With RPBE ΔSCF on r²SCAN+rVV10 geometries, we obtain for a surface Ti atom (bonded to 6 N; 2.2 Å below the surface's top heavy atom; one of 13 alike) of clean TiN(100) surface (remark: its lab check passed, but had no case like this; its calibration, in a metal, may not carry over) a core-level Ti 2p3/2 binding energy (from the Fermi level, calibrated to one measured line) of 454.60 eV.
Calculations on a surface Ti atom (bonded to 7 Si, and to F of the adsorbate; 0.2 Å above the adsorbate-free surface's top heavy atom; one of 2 alike) beside reacted XeF2 (split into Xe (on Ti) and 2 × F (on Ti)) on clean C54 TiSi2(001) surface (coverage 0.64 per nm²) with RPBE ΔSCF on r²SCAN+rVV10 geometries (remark: its lab check passed, but had no case like this; the thin slab distorts; the surface is metastable, as it has a lower form; its calibration, in a metal, may not carry over; other products may be lower) yield a core-level Ti 2p3/2 binding energy (from the Fermi level, calibrated to one measured line) of 454.45 eV.